Computed values

## surface reaction CH3CH2I_ads → C2H5_ads + I_ads on single-crystal Co(0001)
r2SCAN+rVV10//rev-vdW-DF2 results
remark: the same calculation in rev-vdW-DF2 missed its lab check; the barrier may be too low, as DFT didn't follow the whole path
reaction barrier measured from the adsorbed reactant: 0.18 eV
ETS − E(gas-phase reactant): -1.03 eV

## [Hg(NH3)3(H2O)2]²⁺(aq), trigonal bipyramidal, singlet
B3LYP-D4/C-PCM with no outer waters results
shortest bond length from Hg to ammonia: 2.211 Å
longest bond length from Hg to ammonia: 2.326 Å
d_min(Hg–OH2): 2.699 Å
maximum Hg–O(water) bond length: 2.705 Å

## layer of atomic F on the Mo(110) surface, 5.3 F atoms/nm²
rev-vdW-DF2 results
remark: this method missed its lab check on pure metals
mean adsorption energy per F atom (F taken from gaseous HF minus ½ H2, negative if exothermic): -1.41 eV

## amorphous oxide of In and Zn in the atomic ratio 2:1, In atom (bonded to 5 O; 3.04 Å from the defect) at interstitial H (charge -1; as H on metal; nearest metals In at 1.8 Å, In at 1.9 Å, Zn at 2.9 Å, In at 3.0 Å and Zn at 3.4 Å)
r²SCAN results
remark: such values missed their lab check, which had only other elements; a learned potential made the glass; usually not the lowest form at this charge
quadrupole coupling constant C_Q of ¹¹⁵In: 109 MHz
quadrupole asymmetry parameter η: 0.76

## tetragonal Ta3P (No. 133)
rev-vdW-DF2 results
remark: not checked against measurements
heat of formation at 298 K from solid tantalum and black phosphorus, with harmonic phonons: -0.600 eV per atom

## bare RuAl(110), Si atom (in Cl2Si; bonded to 2 Cl, and to 2 Ru of the surface) of reacted SiHCl3 (split into Cl2Si (on Ru), H (on Ru) and Cl (on Al and Ru)), coverage 1.00 per nm²
PBEsol ΔSCF on r2SCAN+rVV10 geometries results
remark: not checked against measurements; other products may be lower
Si 2p3/2 CLS after adding the surface's pre-adsorption work function (ref. Si bonded to H and 3 Cl in SiHCl3 gas): -4.25 eV

## one Ti atom on free-standing graphene with a single C vacancy, at 4% biaxial tension, where it lands
r2SCAN+rVV10 results
QTAIM charge of Ti: 1.63 e
m_Hirshfeld(Ti): 0.00 μB
net spin moment: 0 μB
distance of closest approach between Ti and C atoms: 1.94 Å

## the reaction Zn(hfac)* → Zn* + hfac* on Rh(111), hfac: hexafluoroacetylacetonate
harmonic transition-state theory on RPBE//rev-vdW-DF2 results
log10 of the forward rate coefficient in s⁻¹ at 200 °C: 10.8
log10 of the forward rate coefficient in s⁻¹ at 300 °C: 11.2
log10 of the forward rate coefficient in s⁻¹ at 400 °C: 11.4
300 °C reverse rate constant per site at unit coverages, log10(k/s⁻¹): 11.0